Calculated properties

[r2SCAN] Co5Ni3Cu2 in Pm, neutral Ni vacancy (next to 4 Co, 2 Cu and 6 Ni), 40-atom cell, from the pure elements: E_form = 1.57 eV
[LDA] NaTlS3 in Cm, neutral Na-on-Tl antisite, 30-atom cell, from the pure elements (remark: doubtful: it includes the strain energy of another functional's geometry): E_form = -1.15 eV
[PBEsol] MgCd6ZnSe8 in No. 119, neutral antisite Zn on the Cd sublattice, 32-atom cell, μ_i = μ_i(pure element): E_form = -0.09 eV
[r2SCAN] ScFe5Ga7 in No. 8, neutral antisite Sc on the Ga sublattice (next to 5 Fe, 5 Ga and 2 Sc), 26-atom cell, μ_i = μ_i(pure element): E_form = 0.35 eV
[r2SCAN+D3(BJ)-ATM] Ba2MgAl2As4 in No. 12, neutral vacancy on the As sublattice (3-fold site), 36-atom cell, μ_i = μ_i(pure element): E_form = 3.56 eV
[r2SCAN] Zn3Ga5 in No. 166, neutral vacancy on the Ga sublattice (next to 6 Ga), 32-site supercell, μ_Ga at the Ga-rich limit (remark: doubtful): E_form = -0.19 eV
[r2SCAN] Mg2Sc3GaO8 in No. 8, neutral antisite Ga on the Sc sublattice (site 1 of 3), 28-atom cell, μ_i = μ_i(pure element): E_form = 5.36 eV
[PBEsol+D3] Ga6Al2Se5S3 in No. 156, neutral vacancy on the Se sublattice (site 4 of 5), 48-atom cell, μ_i = μ_i(pure element) (remark: doubtful: it includes the strain energy of another functional's geometry): E_form = 2.66 eV